Computed values

the Ce-Ni-Al-Sn compound CeNiAlSn3 [#63] was studied in GGA-PBEsol, where its density of states N(E) averaged over approximately E_F ± 0.4 eV equals 1.385 states/eV per atom.
the hafnium titanium nitride HfTi2N3 [#12] (ε_biax = +1% in the (010) plane) was studied in GGA-PBEsol, where its density of states N(E) averaged over approximately E_F ± 0.4 eV equals 0.389 states/eV per atom, its strain-induced change in total energy equals 3.915 meV per atom and its mean in-plane normal stress in the tension-positive convention equals 6.186 GPa.
Within optPBE-vdW, the Cu-Mo compound Cu3Mo13 [#38] (+0.75% shear, axes [100] and [001]) is found to have a density of states N(E) averaged over approximately E_F ± 0.4 eV of 0.825 states/eV per atom.
the iron cadmium silicide FeCdSi5 [#40] was studied in GGA-PBEsol, where its density of states N(E) averaged over approximately E_F ± 0.4 eV equals 0.485 states/eV per atom.
Within LDA, FeAl5 [P-62m] (spins alternating (10-10) planes) is found to have a density of states N(E) averaged over approximately E_F ± 0.4 eV of 0.496 states/eV per atom and a largest local spin magnetic moment μ_spin of 0.000 μ_B.
Within GGA-PBEsol, the hafnium titanium niobium nitride Hf4TiNbN6 [#156] (+3.6% shear, axes [0001] and [1-100]) is found to have a density of states N(E) averaged over approximately E_F ± 0.4 eV of 0.334 states/eV per atom, a strain-induced change in total energy of 10.07 meV per atom and a tangential stress of 8.271 GPa.
MgCo6As4 [P-6m2] was studied in AM05, where its density of states N(E) averaged over approximately E_F ± 0.4 eV equals 0.694 states/eV per atom.
Within r2SCAN+rVV10, ZrNbO4 [Pmmm] (on the lattice of ZrTiO4) is found to have a density of states N(E) averaged over approximately E_F ± 0.4 eV of 0.417 states/eV per atom.
the barium hafnium selenide Ba5Hf4Se13 [#139] (in the unit cell of Ba5Hf4S13) was studied in GGA-PBEsol, where its density of states N(E) averaged over approximately E_F ± 0.4 eV equals 0.127 states/eV per atom.
the Nb-Mo compound Nb10Mo [#12] was studied in GGA-PBEsol, where its density of states N(E) averaged over approximately E_F ± 0.4 eV equals 1.277 states/eV per atom.
Within optB88-vdW, Ta3WTi2C6 [P-3m1] (-0.5% uniaxial strain along [11-20]) is found to have a density of states N(E) averaged over approximately E_F ± 0.4 eV of 0.332 states/eV per atom.
Within HSE, the gadolinium nickel gallium germanide Gd2Ni8GaGe [#71] is found to have a density of states N(E) averaged over approximately E_F ± 0.4 eV of 0.394 states/eV per atom, a spin polarization ratio near the Fermi energy of 6.54 % and a largest local spin magnetic moment μ_spin of 7.144 μ_B.
the lead cadmium tin telluride Pb2CdSnTe4 [#66] (-1.6% uniaxial deformation along [100]) was studied in HSE, where its density of states N(E) averaged over approximately E_F ± 0.4 eV equals 0.039 states/eV per atom.
the calcium iron rhodium phosphide CaFeRhP2 [#22] (I-4m2 atomic arrangement) was studied in r²SCAN, where its density of states N(E) averaged over approximately E_F ± 0.4 eV equals 0.443 states/eV per atom.
TaTiNbW4Cr [R-3m] (R-3m order with 100% unlike pairs) was studied in AM05, where its density of states N(E) averaged over approximately E_F ± 0.4 eV equals 0.879 states/eV per atom.
Within r2SCAN+D3(BJ), the Y-Nb-Zn compound Y5NbZn6 [#71] is found to have a density of states N(E) averaged over approximately E_F ± 0.4 eV of 0.734 states/eV per atom.
Within HSE, Cu4Ni5Ge2Sb [#156] is found to have a density of states N(E) averaged over approximately E_F ± 0.4 eV of 0.311 states/eV per atom.
Within GGA-PBEsol, the calcium palladium oxide CaPd4O8 [#166] is found to have a density of states N(E) averaged over approximately E_F ± 0.4 eV of 0.763 states/eV per atom.
Within r²SCAN, the Ir-Co-Ni compound IrCo5Ni [#65] (+3% biaxial strain parallel to (100), zero out-of-plane strain) is found to have a density of states N(E) averaged over approximately E_F ± 0.4 eV of 0.927 states/eV per atom, a spin polarization ratio near the Fermi energy of -51.81 %, a largest local spin magnetic moment μ_spin of 2.067 μ_B, a strain-induced change in total energy of 27.98 meV per atom and a mean in-plane normal stress in the tension-positive convention of 12.24 GPa.
the Mn-Fe-Pt-Pd compound MnFe2PtPd2 [#99] (in the unit cell of MnFe2PtNi2) was studied in HSE03, where its density of states N(E) averaged over approximately E_F ± 0.4 eV equals 0.389 states/eV per atom and its largest local spin magnetic moment μ_spin equals 4.084 μ_B.
the scandium tin nitride Sc3SnN2 [#194] was studied in rMS-RPBEl, where its density of states N(E) averaged over approximately E_F ± 0.4 eV equals 0.249 states/eV per atom.
Within MS-PBEl, the Ti-Ru-Fe compound Ti4RuFe3 [#139] (I4/mmm configuration, 42% heteroatomic pairs) is found to have a density of states N(E) averaged over approximately E_F ± 0.4 eV of 0.261 states/eV per atom.
Within HSE, Ni6Au2SnPb11 [Pm] is found to have a density of states N(E) averaged over approximately E_F ± 0.4 eV of 0.377 states/eV per atom.
Ta3RhCo4Ir4 [P2/m] was studied in r²SCAN (remark: doubtful: the cells may be in different spin or electronic states, so their differences needn't come from the stated change), where its density of states N(E) averaged over approximately E_F ± 0.4 eV equals 0.611 states/eV per atom.
Within GGA-PBEsol, ZnSbAs [P213] (at 1 GPa) is found to have a density of states N(E) averaged over approximately E_F ± 0.4 eV of 0.499 states/eV per atom.
Cu3TeF8 [C222] was studied in r²SCAN, where its density of states N(E) averaged over approximately E_F ± 0.4 eV equals 0.350 states/eV per atom, its spin polarization ratio near the Fermi energy equals -93.64 % and its largest local spin magnetic moment μ_spin equals 0.327 μ_B.
the Mn-Fe-Co-Ni compound Mn3FeCo2Ni6 [#25] (ε_biax = +2% in the (001) plane) was studied in HSE, where its density of states N(E) averaged over approximately E_F ± 0.4 eV equals 0.378 states/eV per atom, its spin polarization ratio near the Fermi energy equals -51.82 % and its largest local spin magnetic moment μ_spin equals 3.778 μ_B.
Within r²SCAN, the niobium zirconium carbide Nb4ZrC3 [#194] is found to have a density of states N(E) averaged over approximately E_F ± 0.4 eV of 0.519 states/eV per atom.
Within LDA, the W-Ir-Co compound WIr2Co [#139] (up-up-down-down magnetic structure) is found to have a density of states N(E) averaged over approximately E_F ± 0.4 eV of 0.960 states/eV per atom, a largest local spin magnetic moment μ_spin of 0.897 μ_B and a relative energy vs. the run started with all spins parallel of 8.467 meV per Co atom.
Within r²SCAN, HfScIr2 [P42/mmc] (+1.2% uniaxial strain along [100]) (remark: doubtful: the cells may differ in a second way, such as a distortion that only some of them made, so their differences needn't come from the stated change) is found to have a density of states N(E) averaged over approximately E_F ± 0.4 eV of 0.539 states/eV per atom.
the zirconium oxide Zr3O [#155] was studied in TASK, where its density of states N(E) averaged over approximately E_F ± 0.4 eV equals 0.471 states/eV per atom.
the Au-Cu-Sn compound AuCu5Sn6 [#12] (+6.75% shear, axes [001] and [010]) was studied in r²SCAN, where its density of states N(E) averaged over approximately E_F ± 0.4 eV equals 0.331 states/eV per atom.